DFT results

We ran DFT-r2SCAN on Ba2V2Se5 (space group #12) and found that its net spin moment is 0.00 μ_B/atom. When Zr3Co3NiSn3 (space group #156) is calculated with DFT-r2SCAN, the crystallographic density Dx is 8.18 g/cm^3, the energy relative to competing phases is 18 meV/atom, the cohesive energy Ec is 5.07 eV per atom and the density of states at the Fermi level is 0.54 per eV per atom.